| Compound | Symmetry | System | Method | Remark | Result |
|---|---|---|---|---|---|
| cubic Mg3CdS4 | P-43m | Te_S center, 1 out of 16 | r2SCAN | - | substitution energy 1.35 eV |
| trigonal URuGa | P31m | neutral V_Ga center, supercell size: 27 atoms | PBEsol | doubtful | net spin moment of the cell 7.192 μB |
| tetragonal WCr2 (001) surface | I4/mmm | film 4.4 angstroms in thickness | r2SCAN | - | work function 3.67 eV |
| Mg3V2O8 | Cmce | Cr substituting for Mg (site 1 of 2), 1 in 6 | PBEsol | - | substitution energy 2.75 eV |
| CuAl2AsSe2 | I-4m2 | Bi substituting for Se, 1 in 10 | GW (G₀W₀@r2SCAN) | doubtful | calculated widest gap near the Fermi level 0.567 eV |
| tetragonal FrCdP | P4/nmm | - | PBEsol | - | bulk modulus 20 GPa |
| orthorhombic lead(IV) oxide (PbO2) | Pnma | (001)-oriented surface, film 5.6 angstroms in thickness | HSE06 | - | ionization energy 8.40 eV |
| ScBi2AlO6 | P21/c | - | HISS | - | calculated smallest direct gap 4.368 eV |
| monoclinic Ta3Nb2VC6 (010) surface | C2/m | film 4.7 angstroms in thickness | PBEsol | - | work function 4.15 eV |
| tetragonal PtAg3 (100) surface | I4/mmm | film 6.1 angstroms in thickness | r2SCAN | - | work function 4.58 eV |
| tetragonal MgWRh2 (110) surface | P4/mmm | film 4.0 angstroms in thickness | HISS | - | density of states within about 0.2 eV of the Fermi level 0.628 states/eV per atom |
| BeZnTe2 | - | (010) film, about 8 Å thick ({11-20} on the underlying hexagonal axes), with S for the outermost Te | PBEsol | - | ionization energy 5.65 eV |
| trigonal Rh5Co7 | P3m1 | - | optB88-vdW | - | density of states within about 0.4 eV of the Fermi level 1.295 states/eV per atom; spin polarisation near the Fermi level -6.95 %; largest spin moment on one atom 1.712 μB |
| tetragonal Sr2CuO2ClBr (100) surface | I4mm | film 7.9 angstroms in thickness | HSE06 | - | work function 5.46 eV |
| tetragonal CuIrIn4 | P4/mmm | - | PET-MAD-S 1.6 (machine-learned potential) | - | volume 21.2 Å³/atom |
| monoclinic FeAsSe (100) surface | P21/c | film 10.7 angstroms in thickness | r2SCAN | - | mean distance to the nearest neighbour 2.292 Å; distance between the film's outermost nuclei 9.000 Å; shortest distance between two atoms 2.231 Å |